DFT results

| compound | space group | case | method | calculated energy band gap [eV] |
|---|---|---|---|---|
| CaZn<sub>2</sub>P<sub>2</sub> | P-3m1, no. 164 | uniaxial strain ε = +1.5% along [11-20] | DD-PBE0 | 1.2 |